| formula | symmetry | functional | formation energy [eV/atom] |
|---|---|---|---|
| TaWMoC3 | P3m1 | PBE | -0.1 |